DFT results

Within HSE06@PBE, a 2D form of hafnium disulfide (180°-twisted bilayer, S-on-S stacking) is found to have a computed band gap of 1.97 eV.
A sheet of PtSSe (two layers, parallel, Se over Pt) was studied in DFT (LDA) (remark: doubtful), where its ionization potential (IP) equals 6.28 eV.
Within PBE+D3(BJ), VWSeSTe2 [P3m1] (2:2 superlattice) is found to have an atomic volume of 20.9 A^3/atom.
Ni2PtPdCo2Fe2 [R3m] (2:2 superlattice) was studied in DFT-r2SCAN (remark: doubtful: it includes the strain energy of another functional's geometry), where its heat of formation equals 0.05 eV per atom.